Computed values

Q: What does RPBE give for the point defect V<sub>Co</sub> in hcp cobalt (in the lowest form on its migration path)?
A: The change in total magnetic moment due to the defect is -1.0 μB.